Computed values

formula & symmetry & functional & crystal density [g/cc] & decomposition energy ΔE$_d$ (compound minus competing phases) [meV/atom] & E$_{coh}$ per atom [eV atom⁻¹] & electronic density of states at the Fermi level N(E$_F$) [per eV per atom] \\
\hline
YGa$_3$Ge & P-1 & r2SCAN & 6.25 & 9 & 3.76 & 0.20 \\